Computed values

Q: What does r2SCAN+rVV10 give for TbPuPBr2 (space group P3m1, #156)?
A: The M_tot (excl. 4f) is 5.61 μB per formula unit, the magnetic polarization J with 4f moments omitted is 0.47 T and the P(E_F) in % without 4f magnetic moments is 33.

Task: estimate the r²SCAN result for HfV5Ga6 (space group Cmmm, #65).
Answer: N(E_F) 0.40 per eV per atom

Task: estimate the r²SCAN result for Mo3Cr3Ge2 (space group Pmm2, #25).
Answer: average Bader charge of Mo 0.07 e, average Bader charge of Cr 0.45 e and average Bader charge of Ge -0.78 e

Task: estimate the r²SCAN result for Zr5PtSb3 (space group P6_3/mcm, #193).
Answer: Zr 4d orbital occupancy per atom 3.2, occupied Zr 4d band centre relative to E_F -2.15 eV, Pt 5d orbital occupancy per atom 8.9, occupied Pt 5d band centre relative to E_F -3.90 eV, Sb 5s orbital occupancy per atom 1.5 and occupied Sb 5s band centre relative to E_F -10.25 eV